monoclinic Hf₅TiRh₈In₂ (P2/m, No. 10), biaxially strained by +1.2% in the (100) plane; HISS; computed band gap 0.00 eV
monoclinic Bi₄SeSTe₄ (C2/m, No. 12), ordered C2/m structure with 67% unlike-atom pairs; HSE06+D3; computed band gap 0.97 eV
tetragonal Ta₂Ag₉Ni (P4/mmm, No. 123); DFT-HSE06; computed band gap 0.00 eV
monoclinic Pb₃Ti₂SnO₉ (Cm, No. 8), uniaxial strain ∥ [001]: -1.5%; DFT-r2SCAN; computed band gap 2.69 eV